compound	case	theory	remark	energy referenced to the monoclinic P2_1/c phase [meV per formula unit]
antipolar orthorhombic (Pbca) HfO2 with Ga on 9.38% of the cation sites and P on 9.38% of the cation sites	stress-free, one quasi-random Hf26Ga3P3O64 cell	HSE06 on r2SCAN+rVV10 geometries	not checked against measurements	195.1